Compound; Space group; Case; Functional; Result
Sn3PbGe4Si4; Cm; +1% uniaxial strain along [010], other dimensions held; DFT (r2SCAN); "avg. NN distance rNN 2.479 Å; minimum first-shell coordination distance d_min of Ge 2.389 Å; longest Ge–neighbour distance in the first coordination sphere 2.666 Å"
Al4As3; R-3m; on the lattice of Sn4As3; DFT-PBEsol; "avg. NN distance rNN 2.706 Å; average distance from the Al site to its first coordination shell 2.790 Å"
trigonal Ga4Al2P3As3; P3m1; +1% uniaxial strain along [11-20], other dimensions held; DFT (r2SCAN); "avg. NN distance rNN 2.402 Å; minimum first-shell coordination distance d_min of As 2.427 Å; longest As–neighbour distance in the first coordination sphere 2.465 Å"
Rb2TaNbO6; P4/mmm; +3.6% shear strain between [110] and [001]; DFT-PBE; "avg. NN distance rNN 2.195 Å; minimum first-shell coordination distance d_min of Rb 2.835 Å; longest Rb–neighbour distance in the first coordination sphere 2.920 Å"